clean (110) facet of W, tetrakis(dimethylamido)molybdenum adsorbed on a full inhibitor layer of aniline (bound by aniline → C6H6N* + ½ H2; 2.7 per nm²), 1.48 nm² cell by transition-state theory on rev-vdW-DF2//r2SCAN+rVV10 (remark: not checked against measurements; with estimated vibrations) => Arrhenius E_des for intact molecular desorption at 250 °C 0.60 eV, log10 of the molecular desorption rate constant in s⁻¹ at 150 °C 11.5, log10 of the molecular desorption rate constant in s⁻¹ at 250 °C 12.9
amorphous SiO2 surface with an OH density of 4.1 nm⁻², hydridodimethylaluminium adsorbed, 1.45 nm² cell by transition-state theory on HSE06-D3(BJ)//r2SCAN+rVV10 (remark: not checked against measurements; one patch of a glass that a learned potential made; the slab has a lower form) => Arrhenius E_des for intact molecular desorption at 250 °C 1.27 eV, log10 of the molecular desorption rate constant in s⁻¹ at 150 °C 3.0, log10 of the molecular desorption rate constant in s⁻¹ at 250 °C 5.9, log10 of the molecular desorption rate constant in s⁻¹ at 350 °C 7.9, log10 of the molecular desorption rate constant in s⁻¹ at 450 °C 9.3